Calculated properties

When Ba2EuNiTa2O9 in I4/mmm is calculated with r²SCAN+U, the ρ is 8.27 g/cm³, the decomposition energy (negative if stable) is 44 meV per atom and the D(E_F) is 0.33 per eV per atom.
We ran HSE06 on CsBiTa₂O₇ in Amm2 and found that its calculated smallest direct gap is 5.10 eV.
We ran r²SCAN on ScZr7Co16In8 in R3m (remark: the magnetic order is undecided) and found that its net magnetic moment μ is 0.00 μB per atom.
When Ge₃As₂ in C2/m is calculated with r²SCAN, the atomic volume is 26.7 Å^3/atom.
When Ba₄TlN₂ in R3̄m is calculated with rev-vdW-DF2, the formation enthalpy is -0.53 eV atom⁻¹.
When Tl₆InAs₃ in P2₁/m is calculated with r²SCAN+rVV10, the bulk modulus B is 26 GPa.
We ran r²SCAN on Ti₂Si₃O₁₀ in Fdd2 and found that its formation enthalpy is -3.03 eV atom⁻¹.
We ran GGA-PBE on Ag₂CuMnO₄ in C2 and found that its atomic volume is 12.8 Å^3/atom.